Q: What does r²SCAN give for YScPd2Sb2 in No. 6?
A: The formation energy per atom is -1.2 eV/atom.

Q: What does r²SCAN give for TlAg6F12 in No. 148?
A: The formation energy per atom is -1.4 eV/atom.

Task: estimate the r²SCAN result for Sr2AgZn in Amm2.
Answer: formation energy per atom -0.2 eV/atom

Task: estimate the r²SCAN+rVV10 result for La5Y3As8 in No. 166.
Answer: formation energy per atom -1.8 eV/atom